DFT results

atomic N adsorbed on amorphous SiO2 with 2.1 OSiMe3 and 2.1 OH per nm², coverage 0.69 per nm², reacted: CH3N (with CH3 from the surface, on Si); rev-vdW-DF2//r²SCAN+rVV10 (remark: not checked against measurements; one small patch, and a learned potential made the glass; the surface is metastable, as it has a lower form; other products may be lower); reactive adsorption energy from the gas (negative if exothermic): -3.48 eV